Calculated properties

| Crystal | Space group | System | Functional | Remark | Result |
|---|---|---|---|---|---|
| TaAlPb₂O₆ | R3̄ | neutral Ta-on-Pb antisite defect (Ta_Pb), 40-atom host supercell | DSH | - | calculated largest gap near E_F 2.931 eV; calculated energy separation between the highest filled and lowest empty states 0.945 eV; net magnetic moment of the simulation cell (spin only) 3 μ_B; maximum site-projected spin moment 1.075 μ_B |
| ZrBi₂CaO₆ | R3 | - | B1WC | - | calculated largest gap near E_F 4.432 eV; calculated energy separation between the highest filled and lowest empty states 4.432 eV |
| TaCrSr₂O₆ | I4/m | neutral O vacancy (V_O) (6-fold site), 30-atom host supercell | HISS | not the ground state | calculated largest gap near E_F 1.706 eV; calculated energy separation between the highest filled and lowest empty states 1.706 eV; net magnetic moment of the simulation cell (spin only) 9 μ_B; maximum site-projected spin moment 2.985 μ_B |
| InTl₂RbBr₄ | P2/m | - | PBEsol | - | calculated largest gap near E_F 1.714 eV; calculated energy separation between the highest filled and lowest empty states 1.714 eV |